Calculated properties

* lone hafnium atom on a free-standing one-layer 1T-HfS2 membrane with two S vacancies, one in each face and as near each other as possible: HSE06+rVV10 on r2SCAN+rVV10 geometries (remark: the same calculation in r2SCAN+rVV10 missed its lab check; a site away from the opening is lower) E_b at the lowest-energy site, relative to the free atom (positive = bound) 5.81 eV, lowest-energy-site energy with respect to an adatom on the pristine monolayer -1.13 eV
* TiAl in P4/mmm, interstitial Cl, under 1 bar each of HCl and H2, if no compound forms: PBEsol on rescaled r2SCAN geometries (remark: not checked against measurements; run without spin, though r2SCAN would give the crystal moments) log10 of the equilibrium concentration of dissolved Cl in atoms per host atom at 100 °C -39.6, log10 of the equilibrium concentration of dissolved Cl in atoms per host atom at 400 °C -24.4, log10 of the equilibrium concentration of dissolved Cl in atoms per host atom at 800 °C -17.2
* gaseous As2H4, name: diarsane: binary-encounter-Bethe (BEB) theory on G0W0 levels//ωB97X-D3(BJ) (remark: not checked against measurements) electron energy at the ionization cross section maximum 54 eV
* monoclinic ZrO2 in P21/c, Nb on Zr's site next to interstitial H, charge -1, spin 1/2, about C1 symmetry, nucleus: Zr with 7 O at 2.07 to 2.27 Å, 3.53 Å from the atom with the most spin: r2SCAN on HSE06 geometries (remark: not checked against measurements) e²qQ/h (⁹¹Zr) -19.0 MHz
* Ti(N(CH3)2)3Cp adsorbed on Si-terminated C54-TiSi2(111) precovered with 8.8 Cl per nm², 1.82 nm² cell: r2SCAN+rVV10//rev-vdW-DF2 (remark: the same calculation in rev-vdW-DF2 missed its lab check on clean surfaces; may include a further rebuilding of the surface; it binds differently on the clean surface) E_ads − E_ads(clean surface), positive if weaker 0.58 eV
* the gas-phase oxidative addition Ru(CH2CHCH2)2 + CH3OH → RuH(CH2CHCH2)2(CH3O): PW6B95-D3(BJ)//ωB97X-D3(BJ) (remark: the same calculation in ωB97M-V missed its lab check on activation energies) enthalpy of activation at 298 K (singlet pathway, from separated reactants) 32.5 kJ mol⁻¹
* the third transition state in the aqueous cleavage of the Si-Si bond of SiHF-Si on an edge of a ten-atom cage cut from silicon and capped with H, as on a (100) face (a cluster model of silicon) by NH2O⁻, 3 further explicit waters, etchant at 1 mol/L, associative path; at this point: Si-Si breaks: B3LYP-D4/C-PCM distance between the central Si and the leaving Si 2.672 Å, imaginary frequency (absolute value) 102 cm^-1
* parallel-stacked heterobilayer of SnS2 on GaS sliding from the AbbA BcA to the AbbA CaB configuration, sites lettered from the bottom, anions in capitals, strained to a common lattice: rev-vdW-DF2 (remark: not checked against measurements; this method probably binds layers somewhat too strongly) interlayer binding energy (in AbbA BcA stacking) 16.24 meV/Å², interlayer sliding barrier from the AbbA BcA stacking 15.69 meV per unit cell, sliding barrier per area (out of AbbA BcA stacking) 1.371 meV/Å², ΔE_slide out of AbbA CaB stacking 12.69 meV per unit cell